Calculated properties

Crystal; System; Method; Remark; Result
Mg-doped InAs (F-43m, 5.6×10²⁰ cm⁻³, 3.12% of In sites substituted); periodic impurity array (q = 0), undoped r2SCAN+rVV10 latt. params., w/o SOC; TASK on r2SCAN geometries; the same calculation in HSE06 missed its lab check; "calculated ΔEg (undoped host, same hole density, jellium background) 0.012 eV; optical bandgap increase of the undoped host with as many holes in a homogeneous neutralizing background 0.376 eV; hole optical effective mass (undoped host, same hole concentration, jellium background) 0.462 m₀; unscreened plasma energy of the undoped host at the same hole concentration with a jellium background 1.29 eV"
P-doped SiGe (F-43m, 8.7×10²⁰ cm⁻³, 3.7% of Ge sites substituted); ordered alloy supercell, periodic charge-neutral doping, pristine r2SCAN lattice constants, SOC not included; HSE06 on r2SCAN geometries; this method missed its lab check; "calculated Δ(EC − EV) of the pristine host with the same density n of jellium-compensated electrons -0.036 eV; optical effective mass of the undoped host with the same number of electrons added in a jellium background 0.361 m₀; bare plasma energy of the jellium-doped host at the same electron density 1.82 eV"
InP (space group F-43m) doped with Se to 1.2×10²¹ cm⁻³ (6.25% substitution of P); periodic impurity array (q = 0), undoped r2SCAN+rVV10 latt. params., w/o SOC; LAK on r2SCAN geometries; the same calculation in HSE06 missed its lab check; calculated Δ(EC − EV) of the pristine host with the same density n of jellium-compensated electrons -0.007 eV
crystalline germanium (Fd-3m) with 3.4×10²⁰ cm⁻³ of phosphorus impurities occupying 0.781% of the lattice sites; neutral dopants in a periodic supercell, undoped r2SCAN lattice parameters, without SOC, CBM taken at L; TASK on r2SCAN geometries; "the same calculation in HSE06 missed its lab check; the band edge that is followed isn't the host's outermost in this method"; calculated Δ(EC − EV) of the pristine host with the same density n of jellium-compensated electrons -0.006 eV
GaN (space group P63mc) with 2.08% Zn occupancy of the Ga sites (9.2×10²⁰ Zn atoms per cm³); periodic neutral impurities, r2SCAN lattice of the undoped host, spin-orbit coupling neglected; HSE06 on r2SCAN geometries; this method missed its lab check; "calculated ΔEg (undoped host, same hole density, jellium background) -0.029 eV; optical bandgap increase of the undoped host with as many holes in a homogeneous neutralizing background 0.226 eV; hole optical effective mass (undoped host, same hole concentration, jellium background) 1.30 m₀; unscreened plasma energy of the undoped host at the same hole concentration with a jellium background 0.985 eV"
Sb-doped SiGe (F-43m, 2.2×10²⁰ cm⁻³, 0.926% of Si sites substituted); ordered alloy supercell, periodic charge-neutral doping, pristine r2SCAN lattice constants, SOC not included; r2SCAN; the same calculation in HSE06 missed its lab check; "calculated Δ(EC − EV) of the pristine host with the same density n of jellium-compensated electrons -0.002 eV; optical effective mass of the undoped host with the same number of electrons added in a jellium background 0.315 m₀; bare plasma energy of the jellium-doped host at the same electron density 0.974 eV"
InAs (space group F-43m) doped with Mg to 1.1×10²¹ cm⁻³ (6.25% substitution of In); periodic impurity array (q = 0), undoped r2SCAN+rVV10 latt. params., w/o SOC; HSE06 on r2SCAN geometries; this method missed its lab check; "calculated ΔEg (undoped host, same hole density, jellium background) -0.011 eV; optical bandgap increase of the undoped host with as many holes in a homogeneous neutralizing background 0.585 eV; hole optical effective mass (undoped host, same hole concentration, jellium background) 0.478 m₀; unscreened plasma energy of the undoped host at the same hole concentration with a jellium background 1.79 eV"
4H-SiC (P63mc) with B on 6.25% of the Si sites (3.0×10²¹ cm⁻³); periodic array of neutral dopants, site beside 4 C (hexagonal), at the undoped r2SCAN lattice, site symmetry 3m, no spin-orbit coupling; TASK on r2SCAN geometries; "the same calculation in HSE06 missed its lab check; another form is close in energy, and other methods may prefer it"; "calculated ΔEg (undoped host, same hole density, jellium background) 0.078 eV; hole optical effective mass (undoped host, same hole concentration, jellium background) 1.09 m₀; unscreened plasma energy of the undoped host at the same hole concentration with a jellium background 1.96 eV"
Be-doped InP (F-43m, 7.3×10²⁰ cm⁻³, 3.7% of In sites substituted); periodic impurity array (q = 0), undoped r2SCAN+rVV10 latt. params., w/o SOC; HSE06 on r2SCAN geometries; this method missed its lab check; "calculated ΔEg (undoped host, same hole density, jellium background) -0.012 eV; optical bandgap increase of the undoped host with as many holes in a homogeneous neutralizing background 0.377 eV; hole optical effective mass (undoped host, same hole concentration, jellium background) 0.496 m₀; unscreened plasma energy of the undoped host at the same hole concentration with a jellium background 1.42 eV"
Te-doped InP (F-43m, 7.3×10²⁰ cm⁻³, 3.7% of P sites substituted); periodic impurity array (q = 0), undoped r2SCAN+rVV10 latt. params., w/o SOC; r2SCAN; the same calculation in HSE06 missed its lab check; calculated Δ(EC − EV) of the pristine host with the same density n of jellium-compensated electrons -0.011 eV
Si-doped GaAs (F-43m, 8.1×10²⁰ cm⁻³, 3.7% of As sites substituted); periodic neutral impurities, r2SCAN lattice of the undoped host, spin-orbit coupling neglected; LAK on r2SCAN geometries; the same calculation in HSE06 missed its lab check; "calculated ΔEg (undoped host, same hole density, jellium background) 0.000 eV; optical bandgap increase of the undoped host with as many holes in a homogeneous neutralizing background 0.453 eV; hole optical effective mass (undoped host, same hole concentration, jellium background) 0.433 m₀; unscreened plasma energy of the undoped host at the same hole concentration with a jellium background 1.61 eV"
InAs (space group F-43m) doped with C to 1.1×10²¹ cm⁻³ (6.25% substitution of As); periodic impurity array (q = 0), undoped r2SCAN+rVV10 latt. params., w/o SOC; r2SCAN; the same calculation in HSE06 missed its lab check; "calculated ΔEg (undoped host, same hole density, jellium background) 0.021 eV; optical bandgap increase of the undoped host with as many holes in a homogeneous neutralizing background 0.573 eV; hole optical effective mass (undoped host, same hole concentration, jellium background) 0.504 m₀; unscreened plasma energy of the undoped host at the same hole concentration with a jellium background 1.74 eV"
Zr-doped In₂O₃ (Ia-3, 6.25% of In sites substituted, 1.9×10²¹ cm⁻³); periodically repeated neutral dopants, site with 6 O neighbors and point symmetry 2, r2SCAN lattice constants of the pristine host, no SOC; HSE06 on r2SCAN geometries; "this method missed its lab check; another form is close in energy, and other methods may prefer it"; "calculated Δ(EC − EV) of the pristine host with the same density n of jellium-compensated electrons -0.203 eV; absorption-edge blueshift for the pristine host with as many added electrons and a uniform compensating background 1.597 eV; optical effective mass of the undoped host with the same number of electrons added in a jellium background 0.428 m₀; bare plasma energy of the jellium-doped host at the same electron density 2.48 eV"
Cl-substituted β-Ga₂O₃ (C2/m, Cl on O sites, Cl/(Cl+O) = 5.56 at.%, 3.2×10²¹ cm⁻³); periodic array of neutral dopants, site beside 3 Ga (1 of them tetrahedral), at the undoped r2SCAN lattice, no spin-orbit coupling; HSE06 on r2SCAN geometries; this method missed its lab check; "calculated Δ(EC − EV) of the pristine host with the same density n of jellium-compensated electrons -0.297 eV; absorption-edge blueshift for the pristine host with as many added electrons and a uniform compensating background 1.768 eV; optical effective mass of the undoped host with the same number of electrons added in a jellium background 0.539 m₀; bare plasma energy of the jellium-doped host at the same electron density 2.85 eV"
β-Ga2O3 (C2/m) with Zr on 2.5% of the Ga sites (9.5×10²⁰ cm⁻³); periodic array of neutral dopants, site beside 6 O, at the undoped r2SCAN lattice, no spin-orbit coupling; TASK on r2SCAN geometries; the same calculation in HSE06 missed its lab check; "calculated Δ(EC − EV) of the pristine host with the same density n of jellium-compensated electrons -0.034 eV; absorption-edge blueshift for the pristine host with as many added electrons and a uniform compensating background 0.953 eV; optical effective mass of the undoped host with the same number of electrons added in a jellium background 0.437 m₀; bare plasma energy of the jellium-doped host at the same electron density 1.73 eV"
SiGe (space group F-43m) doped with Sb to 1.5×10²¹ cm⁻³ (6.25% substitution of Ge); ordered alloy supercell, periodic charge-neutral doping, pristine r2SCAN lattice constants, SOC not included; r2SCAN; the same calculation in HSE06 missed its lab check; calculated Δ(EC − EV) of the pristine host with the same density n of jellium-compensated electrons -0.017 eV
crystalline silicon (Fd-3m) with 7.7×10²⁰ cm⁻³ of bismuth impurities occupying 1.56% of the lattice sites; periodic neutral impurities, r2SCAN lattice of the undoped host, spin-orbit coupling neglected; r2SCAN; the same calculation in HSE06 missed its lab check; "calculated Δ(EC − EV) of the pristine host with the same density n of jellium-compensated electrons -0.008 eV; optical effective mass of the undoped host with the same number of electrons added in a jellium background 0.361 m₀; bare plasma energy of the jellium-doped host at the same electron density 1.72 eV"
hexagonal 2H-WS₂ (P63/mmc) with S sites 2.08% occupied by N (7.7×10²⁰ dopants/cm³); layered bulk, periodic dopants (q = 0), undoped r2SCAN+rVV10 cell, w/o SOC; r2SCAN on r2SCAN+rVV10 geometries; the same calculation in HSE06 missed its lab check; "calculated ΔEg (undoped host, same hole density, jellium background) 0.009 eV; hole optical effective mass (undoped host, same hole concentration, jellium background) 0.794 m₀; unscreened plasma energy of the undoped host at the same hole concentration with a jellium background 1.15 eV"
hexagonal 2H-WSe₂ (P63/mmc) with W sites 4.17% occupied by Nb (6.7×10²⁰ dopants/cm³); layered bulk, periodic dopants (q = 0), undoped r2SCAN+rVV10 cell, w/o SOC; LAK on r2SCAN+rVV10 geometries; the same calculation in HSE06 missed its lab check; calculated ΔEg (undoped host, same hole density, jellium background) 0.001 eV
InP (F-43m) with Be on 6.25% of the In sites (1.2×10²¹ cm⁻³); periodic array of neutral dopants, at the undoped r2SCAN+rVV10 lattice, no spin-orbit coupling; TASK on r2SCAN geometries; the same calculation in HSE06 missed its lab check; "calculated ΔEg (undoped host, same hole density, jellium background) 0.029 eV; optical bandgap increase of the undoped host with as many holes in a homogeneous neutralizing background 0.529 eV; hole optical effective mass (undoped host, same hole concentration, jellium background) 0.526 m₀; unscreened plasma energy of the undoped host at the same hole concentration with a jellium background 1.79 eV"
hexagonal 2H-MoS₂ (P63/mmc) with Mo sites 4.17% occupied by Nb (7.7×10²⁰ dopants/cm³); layered bulk, periodic dopants (q = 0), undoped r2SCAN+rVV10 cell, w/o SOC; TASK on r2SCAN+rVV10 geometries; "the same calculation in HSE06 missed its lab check; the band edge that is followed isn't the host's outermost in this method"; calculated ΔEg (undoped host, same hole density, jellium background) 0.007 eV
SiGe (F-43m) with Al on 0.926% of the Ge sites (2.2×10²⁰ cm⁻³); ordered alloy, periodic array of neutral dopants, at the undoped r2SCAN lattice, no spin-orbit coupling; r2SCAN; the same calculation in HSE06 missed its lab check; "calculated ΔEg (undoped host, same hole density, jellium background) 0.005 eV; hole optical effective mass (undoped host, same hole concentration, jellium background) 0.288 m₀; unscreened plasma energy of the undoped host at the same hole concentration with a jellium background 1.02 eV"
Si-substituted β-Ga₂O₃ (C2/m, Si on Ga sites, Si/(Si+Ga) = 4.17 at.%, 1.6×10²¹ cm⁻³); ordered array of neutral impurities, 4 nearest-neighbor O, pure host's r2SCAN lattice, local symmetry Cs, spin-orbit coupling neglected; TASK on r2SCAN geometries; the same calculation in HSE06 missed its lab check; "calculated Δ(EC − EV) of the pristine host with the same density n of jellium-compensated electrons -0.056 eV; absorption-edge blueshift for the pristine host with as many added electrons and a uniform compensating background 1.247 eV; optical effective mass of the undoped host with the same number of electrons added in a jellium background 0.490 m₀; bare plasma energy of the jellium-doped host at the same electron density 2.11 eV"
Ge (Fd-3m) with P on 1.56% of the Ge sites (6.8×10²⁰ cm⁻³); periodic array of neutral dopants, at the undoped r2SCAN lattice, no spin-orbit coupling, conduction band edge taken at L; TASK on r2SCAN geometries; "the same calculation in HSE06 missed its lab check; the band edge that is followed isn't the host's outermost in this method"; calculated Δ(EC − EV) of the pristine host with the same density n of jellium-compensated electrons -0.012 eV
rhenium-doped 2H-MoSe₂ (P63/mmc) at a doping concentration of 2.0×10²¹ cm⁻³ (12.5% of Mo sites); layered bulk, periodic dopants (q = 0), undoped r2SCAN+rVV10 cell, w/o SOC; r2SCAN on r2SCAN+rVV10 geometries; the same calculation in HSE06 missed its lab check; calculated Δ(EC − EV) of the pristine host with the same density n of jellium-compensated electrons -0.010 eV
4H-SiC (P63mc) with Sb on 2.08% of the Si sites (1.0×10²¹ cm⁻³); periodic array of neutral dopants, site beside 4 C (hexagonal), at the undoped r2SCAN lattice, site symmetry 3m, no spin-orbit coupling; LAK on r2SCAN geometries; "the same calculation in HSE06 missed its lab check; another form is close in energy, and other methods may prefer it"; "calculated Δ(EC − EV) of the pristine host with the same density n of jellium-compensated electrons -0.025 eV; optical effective mass of the undoped host with the same number of electrons added in a jellium background 0.441 m₀; bare plasma energy of the jellium-doped host at the same electron density 1.77 eV"
Si3Ge (P-4m2) with In on 2.08% of the Ge sites (2.5×10²⁰ cm⁻³); ordered alloy, periodic array of neutral dopants, at the undoped r2SCAN lattice, no spin-orbit coupling; r2SCAN; the same calculation in HSE06 missed its lab check; "calculated ΔEg (undoped host, same hole density, jellium background) 0.005 eV; hole optical effective mass (undoped host, same hole concentration, jellium background) 0.317 m₀; unscreened plasma energy of the undoped host at the same hole concentration with a jellium background 1.04 eV"
crystalline germanium (Fd-3m) with 3.4×10²⁰ cm⁻³ of bismuth impurities occupying 0.781% of the lattice sites; neutral dopants in a periodic supercell, undoped r2SCAN lattice parameters, without SOC, CBM taken at L; HSE06 on r2SCAN geometries; "this method missed its lab check; the band edge that is followed isn't the host's outermost in this method"; calculated Δ(EC − EV) of the pristine host with the same density n of jellium-compensated electrons -0.015 eV
InP (F-43m) with Cd on 6.25% of the In sites (1.2×10²¹ cm⁻³); periodic array of neutral dopants, at the undoped r2SCAN+rVV10 lattice, no spin-orbit coupling; TASK on r2SCAN geometries; the same calculation in HSE06 missed its lab check; "calculated ΔEg (undoped host, same hole density, jellium background) 0.029 eV; optical bandgap increase of the undoped host with as many holes in a homogeneous neutralizing background 0.529 eV; hole optical effective mass (undoped host, same hole concentration, jellium background) 0.526 m₀; unscreened plasma energy of the undoped host at the same hole concentration with a jellium background 1.79 eV"
Ga-doped ZnO (P63mc, 6.25% of Zn sites substituted, 2.6×10²¹ cm⁻³); periodic neutral impurities, r2SCAN lattice of the undoped host, spin-orbit coupling neglected; r2SCAN; the same calculation in HSE06 missed its lab check; "calculated Δ(EC − EV) of the pristine host with the same density n of jellium-compensated electrons -0.057 eV; absorption-edge blueshift for the pristine host with as many added electrons and a uniform compensating background 1.958 eV; optical effective mass of the undoped host with the same number of electrons added in a jellium background 0.583 m₀; bare plasma energy of the jellium-doped host at the same electron density 2.50 eV"
SiGe (space group F-43m) doped with Tl to 1.5×10²¹ cm⁻³ (6.25% substitution of Si); ordered alloy supercell, periodic charge-neutral doping, pristine r2SCAN lattice constants, SOC not included; TASK on r2SCAN geometries; the same calculation in HSE06 missed its lab check; "calculated ΔEg (undoped host, same hole density, jellium background) 0.035 eV; hole optical effective mass (undoped host, same hole concentration, jellium background) 0.322 m₀; unscreened plasma energy of the undoped host at the same hole concentration with a jellium background 2.50 eV"
Si₃Ge in the P-4m2 structure with 1.56% substitution of Ge by P (dopant density 1.9×10²⁰ cm⁻³); ordered alloy supercell, periodic charge-neutral doping, pristine r2SCAN lattice constants, SOC not included; TASK on r2SCAN geometries; the same calculation in HSE06 missed its lab check; calculated Δ(EC − EV) of the pristine host with the same density n of jellium-compensated electrons -0.008 eV